DFT results

PBEsol on HSE06 geometries run on diamond cubic Si in Fd-3m, Ge on Si's site next to Zn on Si's site, charge +1, spin 3/2, about C3v symmetry, nucleus: Si with 3 Si at 2.35 to 2.36 Å and 1 Ge at 2.39 Å, 3.95 Å from the atom with the most spin, mean of 3 alike (remark: the ground state is unsure; probably depends on the cell's size; sensitive to the k-mesh) finished: ∫(ρ↑ − ρ↓) dV over the atom's Voronoi cell = 0.041 electrons